First-principles data

## cubic Ba₂SnTiO₆ [Fm-3m, No. 225], lattice fixed to that of Pb₂SnTiO₆
hybrid DFT (HSE06) results
computed direct gap E_g,dir: 4.908 eV

## cubic CaLaAuGa [P-43m, No. 215]
DFT (r2SCAN) results
density of states within about 0.4 eV of the Fermi energy: 0.657 states/eV per atom

## rhombohedral AgNi₈In₃ [R3m, No. 160], (10-10) biaxial strain, ε = +1.5%
DFT (PBEsol) results
average volume per atom: 13.3 Å3/atom

## BaMgSeSO8 [R3], at 7.5 GPa
DD-RSH-CAM results
computed band-gap energy: 9.36 eV